DFT results

At the r2SCAN+rVV10 level, orthorhombic ordered RbInTe0.5S1.5 (space group Fmm2) shows a cell volume per atom of 29.5 Å³/atom.